First-principles data

a free-standing β-Ga$_{2}$O$_{3}$ (010) slab (C2/m phase) with 10 cation layers (H$_{2}$O adsorbed on both surfaces at 2 per 69 Å² each, indexed to lattice parameters 12.2, 3.0 and 5.8 Å) was studied in r²SCAN+rVV10 (remark: not checked against measurements; sensitive to the arrangement of H), where its layer-averaged cation Bader charge (cation layer 1, numbered from the side with the higher vacuum level) equals 1.91 e, its layer-averaged cation Bader charge (cation layer 2, numbered from the side with the higher vacuum level) equals 1.92 e, its layer-averaged cation Bader charge (cation layer 3, numbered from the side with the higher vacuum level) equals 1.96 e, its layer-averaged cation Bader charge (cation layer 4, numbered from the side with the higher vacuum level) equals 1.95 e, its layer-averaged cation Bader charge (cation layer 5, numbered from the side with the higher vacuum level) equals 1.96 e and its layer-averaged cation Bader charge (cation layer 6, numbered from the side with the higher vacuum level) equals 1.96 e.